{"formula": "SnGeO4(1 0 0)", "sg": "P-42_1m", "case": "thickness t = 4.6 Å", "xc": "rigid-ion Morse (force field)", "specific surface energy [J/m2]": 1.91}
{"formula": "NiZnInBi(11-20)", "sg": "P3m1", "case": "thickness t = 6.4 Å", "xc": "AM05", "remark": "doubtful: it includes the strain energy of another functional's geometry", "specific surface energy [J/m2]": 0.93}
{"formula": "IrCu", "sg": "R-3m", "case": "(11-20) surface, 6.7 Å film", "xc": "GGA-PBEsol", "specific surface energy [J/m2]": 2.66}
{"formula": "CuInO2(11-20)", "sg": "R3m", "case": "thickness t = 7.0 Å", "xc": "GGA-PBE", "specific surface energy [J/m2]": 0.59}
{"formula": "Mg6SiSnGe(1 0 0)", "sg": "Imm2", "case": "thickness t = 6.9 Å", "xc": "GGA-PBEsol", "remark": "doubtful: it includes the strain energy of another functional's geometry", "specific surface energy [J/m2]": 0.82}
{"formula": "In3PAs2(11-20)", "sg": "P3m1", "case": "thickness t = 4.2 Å", "xc": "PBE+D3(BJ)", "remark": "doubtful: it includes the strain energy of another functional's geometry", "specific surface energy [J/m2]": 0.63}
{"formula": "GeTiO4", "sg": "Cmmm", "case": "(100) surface, 6.5 Å film", "xc": "rigid-ion Morse (force field)", "specific surface energy [J/m2]": 1.71}
{"formula": "CdMnTe2(10-10)", "sg": "P-3m1", "case": "thickness t = 3.7 Å", "xc": "GGA-PBEsol", "remark": "not the ground state; doubtful: it includes the strain energy of another functional's geometry", "specific surface energy [J/m2]": 0.50}
{"formula": "TiO2", "sg": "Pnma", "case": "(010) surface, 5.7 Å film", "xc": "MACE-MPA-0 (machine-learned potential)", "specific surface energy [J/m2]": 0.24, "experiment": "TiO2 (rutile, P42/mnm): mean surface energy = 2.2 J/m² (surface enthalpy)"}
{"formula": "ZrTiN2(10-10)", "sg": "R-3m", "case": "thickness t = 5.3 Å", "xc": "optB86b-vdW", "remark": "doubtful: it includes the strain energy of another functional's geometry", "specific surface energy [J/m2]": 3.06}
{"formula": "CoCuSi2(0 1 0)", "sg": "Pmc2_1", "case": "thickness t = 5.7 Å", "xc": "PET-OMat-S (machine-learned potential)", "specific surface energy [J/m2]": 1.47}
{"formula": "SnGe4C(11-20)", "sg": "P3m1", "case": "thickness t = 5.8 Å", "xc": "GGA-PBE", "specific surface energy [J/m2]": 0.23}
{"formula": "CoPd(10-10)", "sg": "R-3m", "case": "thickness t = 6.1 Å", "xc": "MEAM (force field)", "specific surface energy [J/m2]": 2.01}
{"formula": "Be3Mn", "sg": "Pm-3m", "case": "(111) surface, 7.4 Å film", "xc": "r²SCAN", "remark": "doubtful: it includes the strain energy of another functional's geometry", "specific surface energy [J/m2]": 2.78}
{"formula": "NiAuSn2", "sg": "P-3m1", "case": "(11-20) surface, 12.5 Å film", "xc": "MACE-MPA-0 (machine-learned potential)", "specific surface energy [J/m2]": 0.78}
{"formula": "Sn4As3", "sg": "R-3m", "case": "(10-11) surface, 10.7 Å film", "xc": "PET-OMat-S (machine-learned potential)", "specific surface energy [J/m2]": 0.43}
{"formula": "NbMo2(10-10)", "sg": "P-3m1", "case": "thickness t = 5.3 Å", "xc": "PET-MAD-S 1.6 (machine-learned potential)", "remark": "doubtful: the cells may differ in a second way, such as a distortion that only some of them made, so their differences needn't come from the stated change", "specific surface energy [J/m2]": 2.44}
{"formula": "La2OS2(0 1 0)", "sg": "Pnma", "case": "thickness t = 4.1 Å", "xc": "GGA-PBE", "specific surface energy [J/m2]": 0.52}
{"formula": "GeSiO4(1 0 0)", "sg": "Cmmm", "case": "thickness t = 9.1 Å", "xc": "MACE-MPA-0 (machine-learned potential)", "specific surface energy [J/m2]": 1.20}
{"formula": "Nb4CN2(1 0 0)", "sg": "I-4m2", "case": "thickness t = 4.4 Å", "xc": "r²SCAN+SOC", "remark": "doubtful: it includes the strain energy of another functional's geometry", "specific surface energy [J/m2]": 1.67}
{"formula": "ZrMoIr2Si2(1 0 0)", "sg": "Pmn2_1", "case": "thickness t = 5.7 Å", "xc": "DFT-LDA", "remark": "doubtful: it includes the strain energy of another functional's geometry", "specific surface energy [J/m2]": 3.16}
{"formula": "GaAl2As3(11-20)", "sg": "P3m1", "case": "thickness t = 8.0 Å", "xc": "r²SCAN+D4", "remark": "doubtful: it includes the strain energy of another functional's geometry", "specific surface energy [J/m2]": 0.91}
{"formula": "B27 TiSi(0 0 1)", "case": "thickness t = 10.0 Å", "xc": "PET-MAD-S 1.6 (machine-learned potential)", "specific surface energy [J/m2]": 2.54}
{"formula": "trigonal BaSi2", "sg": "P-3m1", "case": "(11-20) surface, 12.2 Å film", "xc": "DFT-LDA", "remark": "doubtful: it includes the strain energy of another functional's geometry", "specific surface energy [J/m2]": 0.73}